With r²SCAN, we obtain for Pb3MgS3Se [R3m] a ΔE_f of -0.87 eV/atom. With PET-OMat-S (machine-learned potential), we obtain for SnCuZr [P-6m2] a ΔE_f of -0.36 eV/atom.